{"compound": "KH2PO4", "space_group": "#13", "method": "r2SCAN shifted to the HSE06 gap", "direct absorption edge (α = 1 μm⁻¹) [eV]": 7.65, "theoretical absorption edge offset above E_g [eV]": 0.85, "direct absorption edge (α = 10 μm⁻¹) [eV]": 8.89, "direct optical absorption coefficient α at λ = 589 nm [per μm]": 0.00, "limiting efficiency of a 0.5-micrometre-thick solar cell based on the direct absorption spectrum [%]": 0.0}
{"compound": "zinc manganese sulfide (Zn4MnS5)", "space_group": "#156", "method": "r2SCAN shifted to the HSE06 gap", "direct absorption edge (α = 1 μm⁻¹) [eV]": 3.56, "theoretical absorption edge offset above E_g [eV]": 0.48, "direct absorption edge (α = 10 μm⁻¹) [eV]": 3.91, "direct optical absorption coefficient α at λ = 589 nm [per μm]": 0.00, "limiting efficiency of a 0.5-micrometre-thick solar cell based on the direct absorption spectrum [%]": 1.5}